First-principles data

DFT-r2SCAN run on Sc4MgCu (P4/mmm) finished: Cu NQCC (absolute value) = 2.21 MHz, maximum copper nuclear quadrupole resonance (NQR) frequency = 1.11 MHz
DFT-r2SCAN run on DyMn2Ge2 (I4/mmm, tetragonal) finished: Ge NQCC (absolute value) = 43.1 MHz, maximum germanium nuclear quadrupole resonance (NQR) frequency = 7.18 MHz
r2SCAN+rVV10 run on NHS2O4F2 (P21, monoclinic) finished: H NQCC (absolute value) = 0.207 MHz, maximum hydrogen nuclear quadrupole resonance (NQR) frequency = 0.167 MHz
DFT-r2SCAN run on Cr2TiS4 (C2/m, monoclinic) finished: Ti NQCC (absolute value) = 16.1 MHz, maximum titanium nuclear quadrupole resonance (NQR) frequency = 3.24 MHz
DFT-r2SCAN run on Mg3MnCo2 (Fd-3m) finished: Mn NQCC (absolute value) = 29.4 MHz, maximum manganese nuclear quadrupole resonance (NQR) frequency = 8.83 MHz, Co-site Vzz = 3.25 ×10²¹ V/m², EFG asymmetry parameter η at the Co site = 0.96, Co NQCC (absolute value) = 33.0 MHz, maximum cobalt nuclear quadrupole resonance (NQR) frequency = 6.37 MHz
r2SCAN+rVV10 run on C4H14N2O6P2Zn2 (P21/c, monoclinic) finished: Zn NQCC (absolute value) = 11.3 MHz, maximum zinc nuclear quadrupole resonance (NQR) frequency = 3.10 MHz, P-site Vzz = -0.82 ×10²¹ V/m², EFG asymmetry parameter η at the P site = 0.71
DFT-r2SCAN run on TiNi2Pt (Cmcm, orthorhombic) finished: Ni NQCC (absolute value) = 9.06 MHz, maximum nickel nuclear quadrupole resonance (NQR) frequency = 4.68 MHz
DFT-r2SCAN run on Li2ZnGeO4 (Pmn21, orthorhombic) finished: Zn NQCC (absolute value) = 6.62 MHz, maximum zinc nuclear quadrupole resonance (NQR) frequency = 1.82 MHz, Ge-site Vzz = 0.55 ×10²¹ V/m², EFG asymmetry parameter η at the Ge site = 0.32, Ge NQCC (absolute value) = 2.62 MHz, maximum germanium nuclear quadrupole resonance (NQR) frequency = 0.433 MHz
DFT-r2SCAN run on La4Mg (I4/m) finished: Mg NQCC (absolute value) = 0.289 MHz, maximum magnesium nuclear quadrupole resonance (NQR) frequency = 0.087 MHz
DFT-r2SCAN run on schoenite (K2Mg(SO4)2·6H2O) finished: Mg NQCC (absolute value) = 5.58 MHz, maximum magnesium nuclear quadrupole resonance (NQR) frequency = 1.64 MHz, S-site Vzz = -0.74 ×10²¹ V/m², EFG asymmetry parameter η at the S site = 0.48, S NQCC (absolute value) = 1.25 MHz, maximum sulfur nuclear quadrupole resonance (NQR) frequency = 0.648 MHz
DFT-r2SCAN run on RbSrSiO3(OH) (P21, monoclinic) finished: Sr NQCC (absolute value) = 54.9 MHz, maximum strontium nuclear quadrupole resonance (NQR) frequency = 8.46 MHz, H-site Vzz = 2.47 ×10²¹ V/m², EFG asymmetry parameter η at the H site = 0.08, H NQCC (absolute value) = 0.171 MHz, maximum hydrogen nuclear quadrupole resonance (NQR) frequency = 0.131 MHz
DFT-r2SCAN run on BaEuCu2Te2F2 (P4mm, tetragonal) finished: Eu NQCC (absolute value) = 163 MHz, maximum europium nuclear quadrupole resonance (NQR) frequency = 48.8 MHz, Cu-site Vzz = 0.52 ×10²¹ V/m², EFG asymmetry parameter η at the Cu site = 0.12, Cu NQCC (absolute value) = 2.76 MHz, maximum copper nuclear quadrupole resonance (NQR) frequency = 1.38 MHz
DFT-r2SCAN run on Zr3Ir2PdZnGa2 (Amm2, orthorhombic) finished: Zn NQCC (absolute value) = 8.37 MHz, maximum zinc nuclear quadrupole resonance (NQR) frequency = 2.38 MHz, Ga-site Vzz = 4.12 ×10²¹ V/m², EFG asymmetry parameter η at the Ga site = 0.61, Ga NQCC (absolute value) = 17.0 MHz, maximum gallium nuclear quadrupole resonance (NQR) frequency = 9.02 MHz
r2SCAN+rVV10 run on EuAl2Cl8 (P2/c, monoclinic) finished: Al NQCC (absolute value) = 2.03 MHz, maximum aluminum nuclear quadrupole resonance (NQR) frequency = 0.591 MHz
DFT-r2SCAN run on LiCaInN2 (P21/c) finished: Ca NQCC (absolute value) = 1.57 MHz, maximum calcium nuclear quadrupole resonance (NQR) frequency = 0.321 MHz, In-site Vzz = 6.92 ×10²¹ V/m², EFG asymmetry parameter η at the In site = 0.53, In NQCC (absolute value) = 129 MHz, maximum indium nuclear quadrupole resonance (NQR) frequency = 21.0 MHz
DFT-r2SCAN run on MgPdCu2 (P4/mmm, tetragonal) finished: Pd NQCC (absolute value) = 90.7 MHz, maximum palladium nuclear quadrupole resonance (NQR) frequency = 27.2 MHz, Cu-site Vzz = 3.53 ×10²¹ V/m², EFG asymmetry parameter η at the Cu site = 0.71, Cu NQCC (absolute value) = 18.8 MHz, maximum copper nuclear quadrupole resonance (NQR) frequency = 10.2 MHz
r2SCAN+rVV10 run on C24H22Cl2CoN6O2 (P-1, triclinic) finished: O NQCC (absolute value) = 9.21 MHz, maximum oxygen nuclear quadrupole resonance (NQR) frequency = 2.73 MHz, Cl-site Vzz = 7.54 ×10²¹ V/m², EFG asymmetry parameter η at the Cl site = 0.35, Cl NQCC (absolute value) = 14.9 MHz, maximum chlorine nuclear quadrupole resonance (NQR) frequency = 7.61 MHz
r2SCAN+U run on In2CrF4 (I4/mmm, tetragonal) finished: Cr NQCC (absolute value) = 21.0 MHz, maximum chromium nuclear quadrupole resonance (NQR) frequency = 10.5 MHz
DFT-r2SCAN run on RbOsO3 (P63/mmc, hexagonal) finished: O NQCC (absolute value) = 2.67 MHz, maximum oxygen nuclear quadrupole resonance (NQR) frequency = 0.760 MHz
DFT-r2SCAN run on Mg4IrGa (I4/mcm, tetragonal) finished: Ga NQCC (absolute value) = 36.1 MHz, maximum gallium nuclear quadrupole resonance (NQR) frequency = 18.1 MHz
DFT-r2SCAN run on MgHf2In5 (Pbam) finished: Hf NQCC (absolute value) = 85.0 MHz, maximum hafnium nuclear quadrupole resonance (NQR) frequency = 17.8 MHz
DFT-r2SCAN run on Ni2Pd2Pt5 (C2/m, monoclinic) finished: Pd NQCC (absolute value) = 17.3 MHz, maximum palladium nuclear quadrupole resonance (NQR) frequency = 5.03 MHz
r2SCAN+U run on LiVP2O7 (P21) finished: V NQCC (absolute value) = 9.91 MHz, maximum vanadium nuclear quadrupole resonance (NQR) frequency = 2.11 MHz
DFT-r2SCAN run on La2TiPd3Ge4 (P-4m2) finished: Ti NQCC (absolute value) = 1.28 MHz, maximum titanium nuclear quadrupole resonance (NQR) frequency = 0.275 MHz